formula & symmetry & method & computed smallest direct gap [eV] \\
\hline
orthorhombic CoPS & Pca2$_1$ & HSE06 hybrid DFT & 2.55 \\
monoclinic Ga(NO$_2$)(NO$_3$)$_4$ & C2 & HSE06 hybrid DFT & 3.68 \\
monoclinic Ge$_2$OF$_2$ & C2/m & HSE06 hybrid DFT & 4.39 \\
hexagonal CaGa$_2$P$_2$ & P6$_3$/mmc & HSE06 hybrid DFT & 1.64 \\